Computed values

Crystal, Space group, System, Functional, Density of states within about 0.2 eV of the Fermi level [states/eV per atom]
C1 Hf1 N4 Ti4, No. 160, (0001)-plane biaxial strain: -0.75%, AM05, 0.350